DFT results

* NiRuF$_{5}$ (C2/c, monoclinic): HSE06 calculated least direct gap 2.57 eV
* CsHgCdF$_{6}$ (C2/m, monoclinic): HSE06 calculated least direct gap 1.92 eV, calculated band gap with spin-orbit coupling 1.89 eV
* Na$_{2}$Cd$_{2}$TeO$_{6}$ (C2/m, monoclinic): HSE06 calculated least direct gap 3.23 eV, calculated band gap with spin-orbit coupling 3.14 eV, calculated least direct gap with spin-orbit coupling 3.23 eV
* In4SbS8 (Cm): HSE06 calculated least direct gap 0.56 eV
* C20H16Br2 (P-1): HSE06 calculated least direct gap 4.07 eV, calculated band gap with spin-orbit coupling 3.89 eV
* AlNSeBr$_{3}$ (P2$_{1}$/c, monoclinic): HSE06 calculated least direct gap 2.71 eV, calculated band gap with spin-orbit coupling 2.59 eV
* CeNF (R$\bar{3}$m, rhombohedral): HSE06 calculated least direct gap 2.17 eV, calculated band gap with spin-orbit coupling 2.03 eV
* Ti$_{2}$O$_{2}$F$_{3}$ (Cc, monoclinic): HSE06 calculated least direct gap 1.59 eV
* RaZn$_{2}$P$_{2}$ (I4/mmm, tetragonal): HSE06 calculated least direct gap 1.13 eV, calculated band gap with spin-orbit coupling 0.64 eV, calculated least direct gap with spin-orbit coupling 1.10 eV
* ordered AgInTe$_{1.5}$S$_{0.5}$ (C2, monoclinic): r2SCAN+rVV10 calculated least direct gap 0.60 eV, calculated band gap with spin-orbit coupling 0.49 eV
* C$_{10}$H$_{16}$O$_{2}$ (Cc, monoclinic): HSE06 calculated least direct gap 5.34 eV, calculated band gap with spin-orbit coupling 5.29 eV
* PbF$_{4}$ (I4/mmm, tetragonal): GW (G0W0@r2SCAN) calculated least direct gap 5.44 eV, quasiparticle weight at valence top 0.75, quasiparticle weight at conduction bottom 0.81, calculated band gap with spin-orbit coupling 5.02 eV, calculated least direct gap with spin-orbit coupling 5.45 eV